Simulation summary

Q: What does DFT (LDA) give for silver tetracyanoborate [P-43m] (-3% [001] uniaxial strain)?
A: The volume is 18 Å³ per atom.

Task: estimate the DFT-r2SCAN result for C4HfSiZr2 [P3m1] (remark: without LO-TO splitting).
Answer: ω_max(Γ) 767 1/cm

Task: estimate the GW (G0W0 from HSE06) result for InPS3Se [P1].
Answer: calculated direct gap E_g,dir 3.946 eV

Q: What does DFT-PBEsol give for Hf2RhV3 [R-3m]?
A: The density of states N(E) averaged over approximately E_F ± 0.2 eV is 0.705 states/eV per atom, the G_VRH is 68.25 GPa, the modulus of elasticity (Hill average) is 182.5 GPa, the elastic modulus C11 is 261.2 GPa, the elastic modulus C12 is 131.3 GPa and the elastic modulus C13 is 153.9 GPa.

Task: estimate the PET-OMat-S+D3(BJ) (machine-learned potential) result for BiNbRu [F-43m].
Answer: volume 20 Å³ per atom

Q: What does DFT-r2SCAN give for Al2AsIn2Sb3 [Pmm2]?
A: The lowest Γ-point phonon frequency excluding acoustic modes (imaginary reported as negative) is 43.65 1/cm.

Q: What does HISS give for LaPtIn3 [I4mm] (remark: without LO-TO splitting)?
A: The ω_max(Γ) is 194 1/cm.

Q: What does DFT-r2SCAN give for BaNiZn [P6_3/mmc]?
A: The ρ_0 × λ (∥ c) is 21.65 10⁻¹⁶ Ω m².

Task: estimate the MACE-MPA-0 (machine-learned potential) result for FeMnNi10 [C2/m] (remark: without LO-TO splitting).
Answer: ω_max(Γ) 278 1/cm

Q: What does PET-OMAD-S (machine-learned potential) give for AgInLaMg4 [P4/mmm]?
A: The K_0 is 46 GPa.

Task: estimate the MACE-MPA-0 (machine-learned potential) result for LaNb2O6Sr [I-42m] (remark: without LO-TO splitting).
Answer: ω_max(Γ) 593 1/cm

Q: What does DFT-HSE06 give for BaMgSe4Zr [P4/nbm] (ε_biax = +0.8% in the (001) plane)?
A: The volume is 33 Å³ per atom.